Simulation summary

B2Al10AsP7Sb4 in Cm by SevenNet-0 (machine-learned potential) → frequency of the lowest Γ-point optical mode (negative values denote imaginary frequencies) 32.66 1/cm
WCu3 in Immm by PBEsol → Θ_D (elastic) 279.8 K
Ag2Cr2TiSe6 in P-31m by PBEsol → density of states within about 0.4 eV of the Fermi energy 0.278 states/eV per atom, electron spin polarization in an energy window around E_F 16.65 %, maximum local spin moment 2.862 μB
C16H12N8Se2 in P-1, at 1.5 GPa by r2SCAN+D3(BJ) → calculated min. direct gap 2.047 eV
C14H16Ag2N6O8 in P-1, at 4 GPa by evGW@r2SCAN → calculated E_g 5.45 eV
Ca2Ag2ZnNi7 in Pm by HSE06 → volume per atom 14.3 A^3/atom
YCuAlGa in Cmc21 by HSE06 → volume per atom 18.0 A^3/atom
BaSr2MgSb2O in I4mm by PBEsol → volume per atom 29.2 A^3/atom
CaFeAuSi2 in I-4m2 by r2SCAN (remark: not the ground state) → magnetic moment per atom 0.52 μB/atom
Mg3PtGa3Ge2 in P-62m by SCAN+rVV10 → density of states within about 0.2 eV of the Fermi energy 0.159 states/eV per atom
MnTeS2 in R-3m, +1% biaxial strain in the (0001) plane by PBEsol+DMFT → maximum PM-phase persistent d-shell moment 2.489 μB, largest instantaneous d-shell moment m_inst 2.882 μB
Mg2SrUO6 in R-3 by MACE-MPA-0 (machine-learned potential) → frequency of the lowest Γ-point optical mode (negative values denote imaginary frequencies) 95.83 1/cm
IrCo4Ag in P3m1 by HISS → magnetic moment per atom 1.47 μB/atom
Y2ScInN4 in Cmmm by PBEsol (remark: doubtful) → static dielectric constant κ 89.6
Ir3Al in I4/mcm, -1% biaxial strain in the (001) plane by PET-MAD-S 1.6 (machine-learned potential) → volume per atom 13.8 A^3/atom
Hg2PbTe3 in Cmc21 by PBEsol → harmonic mean of the directional hole effective masses 0.535 m_e